Calculated properties

When the recoil ejection of F from the surface of (110)-oriented aluminum with 1.1 × 10¹⁴ fluorine atoms/cm² added to its bare surface (0.90 nm² slab at 0 K, outermost F with 1 bond to substrate Al, launched at 6.581 eV along the outward normal, single run) is calculated with r2SCAN molecular dynamics (remark: the fragment may still share charge with the slab where its flight was stopped), the pull-back force on F at 6.87 fs is 3.39 eV/Å, the pull-back force on F at 14.92 fs is 2.61 eV/Å, the pull-back force on F at 22.86 fs is 1.83 eV/Å, the pull-back force on F at 34.17 fs is 2.05 eV/Å, the pull-back force on F at 47.46 fs is 0.57 eV/Å and the pull-back force on F at 59.46 fs is 0.43 eV/Å.